DFT results

hexagonal gallium mononitride, nitrogen interstitial (N_i), charge +2, spin 1/2, about C1 symmetry, nucleus: Ga with 4 N at 1.91 to 1.96 Å, 4.64 Å from the atom with the most spin / HSE06 (remark: the isotropic part lacks core polarization) / isotropic ⁶⁹Ga hyperfine coupling a: 9.94 MHz / axial ⁶⁹Ga hyperfine coupling b (A∥ = a + 2b): 1.38 MHz
beta-gallium sesquioxide, substitutional chromium on the gallium site (CrGa), charge 0, spin 3/2, on the Ga site with 6 O at a mean 2.00 Å, about Cs symmetry, nucleus: Ga with 6 O at 1.94 to 2.08 Å, 3.08 Å from the atom with the most spin, mean of 2 alike / PBEsol on HSE06 geometries (remark: the isotropic part lacks core polarization) / isotropic ⁶⁹Ga hyperfine coupling a: 27.6 MHz / axial ⁶⁹Ga hyperfine coupling b (A∥ = a + 2b): 0.90 MHz
indium gallium zinc oxide (InGaZnO4) (P2/m), hydrogen at an interstitial site neighboring a vacant indium site (H_i–Va_In), Ga and Zn ordered in rows, charge -1, spin 1/2, on the In site with 6 O at a mean 2.19 Å, about Cs symmetry, nucleus: Ga with 5 O at 1.87 to 2.17 Å, 3.7 Å from the atom with the most spin, mean of 2 alike / PBEsol on HSE06 geometries (remark: the isotropic part lacks core polarization) / isotropic ⁶⁹Ga hyperfine coupling a: -8.53 MHz / axial ⁶⁹Ga hyperfine coupling b (A∥ = a + 2b): 0.23 MHz